[r2SCAN+rVV10 on rescaled r2SCAN geometries] HfN (Fm-3m), He trapped at a vacancy of N (remark: not checked against measurements): log10 of the vacancy concentration per host atom required to trap 50% of the He at 100 °C = -11.5, log10 of the vacancy concentration per host atom required to trap 50% of the He at 400 °C = -6.9, log10 of the vacancy concentration per host atom required to trap 50% of the He at 800 °C = -4.8
[DD-r2SCAN] ordered Hf0.5Zr0.5O2 (Pc), V_O-V_O complex, on the O site with 2 Hf + 2 Zr neighbours at a mean 2.19 Å and the O site with 2 Hf + 2 Zr neighbours at a mean 2.19 Å, net spin 1 μB at charge -1 and 0 μB at charge -2, in a metastable form at charge -2 (remark: one charge is never the lowest (negative U); from an extrapolated curve; such barriers missed their lab check, and real ones can be far lower): classical barrier for electron capture at charge state -1 (configuration-coordinate diagram) = 0.01 eV